Computed values

## interstitial O near SiO₂ on Si-strained Si₀.₇₅Ge₀.₂₅(110), 3.3 Å into the amorphous SiO2 from interface 1, bonded to 2 Si at charge 0, bonded to 2 Si at charge -2
r2SCAN results
remark: one site in one model; shallow levels aren't counted; its rebonding leaves an atom further out short of a bond
most stable defect charge state with the Fermi energy at the valence-band maximum of Si₀.₇₅Ge₀.₂₅: 0.00 e
most stable defect charge when the Fermi energy is at the bottom of the Si₀.₇₅Ge₀.₂₅ conduction band: -1 e

## N on Si's site near the interface of pseudomorphic Si0.75Ge0.25 on Si(001), 0.3 Å into the Si from interface 1, at a site bonded to 4 Si
r2SCAN results
remark: one site in one model; shallow levels aren't counted
most stable defect charge state with the Fermi energy at the valence-band maximum of Si₀.₇₅Ge₀.₂₅: 0.00 e
most stable defect charge when the Fermi energy is at the bottom of the Si₀.₇₅Ge₀.₂₅ conduction band: -1 e